First-principles data

PBEsol ΔSCF on r2SCAN geometries gives Be_i-Mg_Ga in wurtzite gallium nitride (space group P6_3mc, no. 186) (charge +1, atom: Be with 3 N at 1.66 to 1.71 Å, 1 Mg at 2.26 Å and 4 Ga at 2.26 to 2.60 Å, part of the defect) (remark: such values missed their lab check, which had only other elements) a core-level Be 1s binding-energy shift (relative to Be on Ga's site at charge -1) of 2.06 eV.